DFT results

At the SevenNet-0 (machine-learned potential) level, orthorhombic N1 Sn1 Ti3 (space group Cmcm, no. 63) shows a cell volume per atom of 15.3 Å^3/atom.

At the LDA level, tetragonal Ag1 Cu1 N4 P2 (space group I4̄, no. 82) (superlattice with 1/1 periodicity) shows a m_e* of 0.45 m_0.

According to r2SCAN, monoclinic As1 Ga2 In2 P2 Sb1 (space group C2, no. 5) (superlattice with 3/3 periodicity) has a hole effective mass (harmonic mean over directions) of 0.127 m_0.

According to PET-OMat-S (machine-learned potential), hexagonal Ge1 Hf1 Ni1 (space group P6̄m2, no. 187) has a formation enthalpy of -0.66 eV per atom.

According to DD-r2SCANH, monoclinic Al1 In1 N4 Sc2 (space group Pm, no. 6) has a median optical excitation energy of 7.552 eV.

At the MACE-MPA-0+D3(BJ) (machine-learned potential) level, RbHSO3 (space group P-1) shows a Debye temperature (elastic) of 271.1 K.

At the PBEsol level, trigonal Lu1 Y1 (space group P3̄m1, no. 164) (superlattice with 4/4 periodicity) shows a formation enthalpy of 0.01 eV per atom.

According to PBEsol, HfCuGa (space group P63/mmc) has a formation enthalpy of -0.41 eV per atom.